dimanganese arsenide (Mn2As) (F-43m) by r2SCAN meta-GGA -> net moment 0.33 μB/atom
Li2MgHf2N4 (R-3m) by r2SCANh -> volume 10.4 Å³/atom
ZnBeS2 (Pmn2_1) by QSGW -> computed band gap 5.05 eV
Tl4Ti3O8 (P-3m1) by r2SCAN meta-GGA -> density 6.39 g/cm³, energy above competing phases 52 meV/atom, cohesive energy 5.29 eV/atom